At the r2SCAN+rVV10 level, CO adsorbed on the amorphous InGaZnO4 surface carrying 6.9 OH per square nanometre (coverage 0.86 × 10¹⁴ cm⁻², molecular state) (remark: one small patch, and a learned potential made the glass; the surface is metastable, as it has a lower form; at best metastable, as a reacted form is lower in r2SCAN+rVV10; a bond of the surface opens) shows a Bader charge on the adsorbate (net, positive for electron loss) of 0.11 e and an adsorption-induced vacuum level shift of 0.33 eV.